When LiI2Br (space group P1) is calculated with r²SCAN+rVV10, the hole density of states mass is 1.9 m_e, the effective density of valence states at 300 K is 6.7e+19 per cm³ and the distance to the next valence band is 0.18 eV.
We ran r2SCAN on Li6NBr3 (space group P21/c) and found that its hole mass (at 14° from a) is 9.9 m_e, its hole mass (at 14° from the normal to the ab plane) is 15 m_e and its hole mass (along b) is 22 m_e.
When GaZn4Mg5 (space group P4/mmm) is calculated with r2SCAN, the formation energy is -0.1 eV per atom.
When Sn3Sb4 (space group R-3m) is calculated with r²SCAN+rVV10, the shear modulus is 27.1 GPa, the Young's modulus is 67.7 GPa, the Poisson ratio is 0.25, the density is 6.85 g/cm³, the hydrostatic bulk modulus is 44.8 GPa and the universal anisotropy index is 2.2.
When PtLa2O2 (space group I4/mmm) is calculated with HSE06, the calculated least direct gap is 1.42 eV, the calculated band gap with spin-orbit coupling is 1.24 eV and the calculated least direct gap with spin-orbit coupling is 1.24 eV.
When Ag2Cd(CO3)2 (space group R-3) is calculated with r2SCAN, the hole mass (in the ab plane) is 3.9 m_e and the hole mass (along c) is 7.3 m_e.
We ran r²SCAN+rVV10 on C15H22O3 (space group P1) and found that its bulk modulus is 12 GPa.
When CdLiPS4 (space group I-4) is calculated with r²SCAN shifted to the HSE06 gap, the onset of direct absorption at 1 per μm is 4.36 eV, the calculated onset above band gap is 0.38 eV, the onset of direct absorption at 10 per μm is 4.87 eV, the direct absorption at 589 nm is 0.00 per μm and the efficiency of an ideal solar cell 0.5 μm thick by direct absorption is 0.0 %.
We ran r²SCAN+rVV10 on SnKBr2F (space group P21/m) and found that its mean electron effective mass is 0.61 electron masses.
When TlBrF (space group Pm) is calculated with r²SCAN+rVV10, the hole density of states mass is 1.4 m_e, the effective density of valence states at 300 K is 4.2e+19 per cm³ and the distance to the next valence band is 0.22 eV.
We ran r2SCAN on Ga2VNb2 (space group P4/mbm) and found that its plasma frequency is 3.15 eV, its rms Fermi velocity is 3.76 ×10⁵ m/s, its resistivity times mean free path is 19.7 ×10⁻¹⁶ Ω m², its lowest plasma frequency is 2.69 eV, its highest plasma frequency is 3.91 eV and its resistivity times mean free path along best axis is 13.2 ×10⁻¹⁶ Ω m².
We ran r2SCAN on SrBiO2Br (space group Cmcm) and found that its mean Bader charge (Sr) is 1.63 e, its mean Bader charge (Bi) is 1.80 e, its mean Bader charge (O) is -1.31 e and its mean Bader charge (Br) is -0.81 e.
We ran r2SCAN on TlYLi2 (space group Fm-3m) and found that its volume is 20 Å³ per atom.
We ran r²SCAN+rVV10 on C6H16N2O10Te2V2 (space group P-1) and found that its hole mass (at 4° from [110]) is 1.4 m_e, its hole mass (at 10° from [1−10]) is 2.7 m_e and its hole mass (at 10° from the normal to the ab plane) is 15 m_e.
We ran r2SCAN on Mo7W (space group R-3m) and found that its permittivity at 633 nm (ε1) is 3.5 and its permittivity at 633 nm (ε2) is 32.
When Ir2Zr2Ca (space group I4/mmm) is calculated with r2SCAN, the electrons per atom (filled shells, Zr 4d) is 3.1, the band centre from the Fermi level (filled shells, Zr 4d) is -2.37 eV, the electrons per atom (filled shells, Ir 5d) is 8.1 and the band centre from the Fermi level (filled shells, Ir 5d) is -2.97 eV.